First-principles data

* Cu2GeTe2S (space group Cmc21, #36): r2SCAN total magnetic moment per atom 0.00 Bohr magnetons per atom
* V-Ir-Be compound VIrBe4 (space group F-43m, #216): PBEsol total magnetic moment per atom 0.00 Bohr magnetons per atom
* La-Pd-In compound LaPdIn5 (space group P4/mmm, #123): r2SCAN+rVV10 total magnetic moment per atom 0.00 Bohr magnetons per atom
* Sr2Ni(SeO3)3 (space group P-1): r2SCAN+U total magnetic moment per atom 0.00 Bohr magnetons per atom
* Sc8C4N (space group R-3m): r2SCAN total magnetic moment per atom 0.08 Bohr magnetons per atom
* thortveitite-type Ca2As2O7 (space group C2/m, #12): HSE06 total magnetic moment per atom 0.00 Bohr magnetons per atom
* Sr6ZrO8 (strontium zirconium oxide) (space group Fm-3m, #225): HSE06 total magnetic moment per atom 0.00 Bohr magnetons per atom
* Yb-Hg compound YbHg2 (space group P6/mmm, #191): r2SCAN total magnetic moment per atom 0.00 Bohr magnetons per atom